Simulation summary

a-CaMgSi$_2$O$_6$, reaction Mg-O + HF → Mg-F + H-O of one molecule with one Mg-O bond, at one 1.92 Å bond picked as typical, with the attacked Mg bonded to 4 O, and the leaving O to 1 Si, 1 Mg and 1 Ca at angles of 128° and 133° to the bond, in the product; r2SCAN+rVV10 (remark: a learned potential made the glass; other bonds change too; the molecule falls apart with no barrier; the attacked bond doesn't fully break); distance from the attacked Mg to the leaving O: 2.04 Å; distance from the attacked Mg to the molecule's F: 2.04 Å; distance from the molecule's F to the transferred H: 2.02 Å; distance from the leaving O to the transferred H: 0.99 Å